Calculated properties

crystal & case & functional & remark & result \\
\hline
t-ZrO$_2$ (space group P42/nmc) co-doped with 3.12% Al and 3.12% Sc on cation sites plus 1.56% compensating V_O per O site & zero stress, one Zr$_{30}$AlScO$_{63}$ special quasirandom structure (SQS) & HSE06 on r²SCAN+rVV10 geometries & the same calculation in r2SCAN+rVV10 missed its lab check & energy relative to the polar orthorhombic Pca2_1 phase 6.9 meV per formula unit \\
normal spinel magnesium aluminum oxide & B substituting for O (B$_{O}$) & DFT (r2SCAN) & the spin is unsure; this charge state isn't settled & μ_B in the PAW sphere at defect charge state q = +2 0.38 Bohr magnetons; μ_B in the PAW sphere at defect charge state q = 0 1.05 Bohr magnetons; μ_B in the PAW sphere at defect charge state q = -1 0.68 Bohr magnetons; μ_B in the PAW sphere at defect charge state q = -2 0.35 Bohr magnetons \\